Computed values

Calculations on the etch step (*Ge)(*GeH)2GeF + HF(g) → (*Ge)(*GeH)GeF2 + *GeH2 (HF breaking the Ge-Ge chain bond) on Ge(110), with one H on each top Ge atom (1.36 nm² cell) with r2SCAN+rVV10 yield a Ge-F distance at the transition state (a bond that the reaction forms) of 2.00 Å, a Ge-H distance at the transition state (a bond that the reaction forms) of 1.81 Å, a F-H distance at the transition state (a bond that the reaction breaks) of 1.14 Å, a Ge-Ge distance at the transition state (a bond that the reaction breaks) of 3.04 Å and a lower bound on the transition state's imaginary frequency of 674 cm-1.

Calculations on the etch step (*Ge)2(*SiH)GeH + HF(g) + H2O(g) → (*Ge)2(*SiH)GeF + H2(g) + H2O(g) (HF replacing H, with H2O as the proton's relay) on Si0.5Ge0.5(100)-(2×1), with one H on each dimer atom (1.22 nm² cell) with r2SCAN+rVV10 (remark: one random arrangement of the alloy) yield a Ge-F distance at the transition state (a bond that the reaction forms) of 2.05 Å, a O-H distance at the transition state (a bond that the reaction forms) of 1.02 Å, a H-H distance at the transition state (a bond that the reaction forms) of 0.93 Å, a F-H distance at the transition state (a bond that the reaction breaks) of 1.47 Å, a O-H distance at the transition state (a bond that the reaction breaks) of 1.34 Å and a Ge-H distance at the transition state (a bond that the reaction breaks) of 1.80 Å.

Calculations on the etch step (*Si)2(*SiH)GeF + HF(g) + H2O(g) → (*Si)(*SiH)GeF2 + *SiH + H2O(g) (HF breaking the Ge-Si back bond, with H2O as the proton's relay; Ge in place of the reacting Si atom) on silicon (100)-(2×1) with a single hydrogen on each dimer atom (lateral cell area of 1.18 nm²) with r2SCAN+rVV10 yield a Ge-F distance at the transition state (a bond that the reaction forms) of 1.82 Å, a O-H distance at the transition state (a bond that the reaction forms) of 1.00 Å, a Si-H distance at the transition state (a bond that the reaction forms) of 1.83 Å, a F-H distance at the transition state (a bond that the reaction breaks) of 1.52 Å, a O-H distance at the transition state (a bond that the reaction breaks) of 1.21 Å and a Ge-Si distance at the transition state (a bond that the reaction breaks) of 3.05 Å.

Calculations on the etch step (*N)2GeF2 + HF(g) + H2O(g) → (*N)GeF3···*NH + H2O(g) (HF adding across the Ge-N back bond, with H2O as the proton's relay; once the site has reacted with 1 HF; Ge in place of the reacting Si atom; the site also has a dative bond to *NH2) on β-Si3N4(0001) with 6.0 NH2 and 6.0 NH per nm² (1.50 nm² cell) with r2SCAN+rVV10 yield a Ge-F distance at the transition state (a bond that the reaction forms) of 2.70 Å, a O-H distance at the transition state (a bond that the reaction forms) of 1.24 Å, a N-H distance at the transition state (a bond that the reaction forms) of 1.22 Å, a F-H distance at the transition state (a bond that the reaction breaks) of 1.10 Å, a O-H distance at the transition state (a bond that the reaction breaks) of 1.34 Å and a lower bound on the transition state's imaginary frequency of 741 cm-1.